Computed values

| Crystal | System | Functional | Remark | Result |
|---|---|---|---|---|
| melt-quenched amorphous InGaZnO4 (quench rate 270 K/ps) | O atom (of a hydroxyl; neighbours Ga at 1.92 Å (which has 4 O), Ga at 2.12 Å (5 O), Zn at 2.28 Å (5 O); H at 1.014 Å; 1.01 Å from the defect) at interstitial H (charge -1; as a hydroxyl; nearest metals Ga at 2.5 Å, Ga at 2.6 Å, Zn at 2.6 Å, In at 2.7 Å and Ga at 2.8 Å) | HSE06 ΔSCF on r²SCAN geometries | a learned potential made the glass; it may ionize in a larger cell; metals trap two of the electrons, and in HSE06 such forms are almost never as stable as charge +1; includes a lasting rearrangement of the glass; without the cell's charged background, about 0.2 eV higher per unit of positive charge | core-level O 1s binding-energy shift (relative to its element's mean in the defect-free film) 2.12 eV |
| α-cristobalite SiO2(101) with 4.9 Q³ silanols/nm² | O atom (in C3H9O3Si; bonded to 2 O) of the adsorbed product of the step O-SiMe3* + O3 → O-SiMe2(CH2-OOOH)* (earlier: SiMe3(NMe2) binds at O-H and loses NMe2 as HNMe2), coverage 0.61 per nm² | HSE06 ΔSCF on r²SCAN+rVV10 geometries | not checked against measurements; the product may have lower forms; less sure, as electrons probably drifted into a level that the hole pulls down | core-level O 1s binding-energy shift (relative to O bonded to 2 O in gaseous O3) -6.83 eV |